DFT results

formula	space group	system	theory	remark	smallest eigenvalue of the on-site force-constant matrix of Fe [eV/Å²]	Fe self-force constant in the principal direction of intermediate stiffness [eV/Å²]	on-site force constant of Fe along the stiffest direction [eV/Å²]
BN	F-43m	interstitial Fe, charge -1, 1 unpaired electron	DFT-HSE06	from a small supercell, whose images affect the defect strongly	31.2	37.6	76.4